When FeSn2 (Fddd, orthorhombic) is calculated with r2SCAN meta-GGA, the bulk modulus B0 is 78 GPa. When Pb2ZnSnTe4 (P4/mmm, tetragonal) (at 0.5 GPa) is calculated with PET-MAD-S 1.6 (machine-learned potential), the average volume per atom is 31.5 Å3/atom. We ran r2SCAN meta-GGA on Ta4VFe5 (P4/mmm, tetragonal) (remark: doubtful) and found that its density of states within about 0.2 eV of the Fermi energy is 0.676 states/eV per atom, its spin polarization around the Fermi energy is 47.76 % and its maximum site-projected spin moment is 2.119 μ_B. We ran HSE06 hybrid DFT on Ca5Bi2O2 (P4/mmm, tetragonal) (+3.6% biaxial strain in the (001) plane) and found that its calculated Eg is 1.59 eV. We ran r2SCAN meta-GGA on BaIrRhO6 (P312, trigonal) (at 4 GPa) and found that its average volume per atom is 14.3 Å3/atom. We ran PBEsol+D3(BJ)+U on an atomically thin sheet of ordered AuBr0.5I0.5 and found that its calculated Eg is 0.37 eV. When Cr3PtAu4 (P2/m, monoclinic) (+2.4% uniaxial strain along [100]) is calculated with DFT (PBEsol), the average volume per atom is 15.6 Å3/atom. We ran r2SCAN meta-GGA on Ru6Pt6CuNi3 (Fmm2, orthorhombic) and found that its ρ is 15.42 g cm⁻³, its mean distance to the closest neighbouring atom is 2.620 Å, its lattice constant a is 8.690 Å, its lattice parameter b is 10.67 Å, its unit-cell parameter c is 9.368 Å and its ⟨dNN⟩ (Pt site, 12-fold coordination) is 2.685 Å. When HfPd3Te2Se6 (P1, triclinic) is calculated with r2SCAN meta-GGA, the ρ is 7.181 g cm⁻³, the mean distance to the closest neighbouring atom is 2.557 Å, the lattice constant a is 6.783 Å, the lattice parameter b is 6.954 Å, the unit-cell parameter c is 7.556 Å and the ⟨dNN⟩ (Hf site, 6-fold coordination) is 2.709 Å. When Ta2B (I4/mcm, tetragonal) (-1.5% uniaxial strain along [100]) is calculated with DFT (PBEsol), the density of states within about 0.2 eV of the Fermi energy is 0.469 states/eV per atom, the strain energy is 4.491 meV/atom and the uniaxial stress (+ tensile, − compressive) is -7.222 GPa. We ran SevenNet-l3i5 (machine-learned potential) on Mg2OsGa3 (R-3m) and found that its VRH shear modulus G is 29.24 GPa, its aggregate Young's modulus Y (VRH) is 80.56 GPa, its elastic stiffness constant C11 is 129.7 GPa, its elastic stiffness constant C12 is 84.83 GPa, its elastic stiffness constant C13 is 97.16 GPa and its elastic stiffness constant C33 is 201.9 GPa. When Gd2AgZn (P4/mmm, tetragonal) (-1% biaxial strain in the (001) plane) is calculated with DFT (PBEsol), the lattice constant a is 3.550 Å, the unit-cell parameter c is 7.170 Å, the ρ is 8.964 g cm⁻³, the mean distance to the closest neighbouring atom is 3.068 Å, the shortest Zn nearest-neighbour distance is 3.052 Å and the longest Zn bond length in the first coordination shell is 3.052 Å.